Simulation summary

* AlIn₆Sb₇ in R3m, -1.5% strain applied along the [11̄00] axis: HSE06 theoretical energy band gap 0.5 eV
* MnCo in P3m1, (101̄0) biaxial strain, ε = +1.2%: LDA theoretical energy band gap 0.0 eV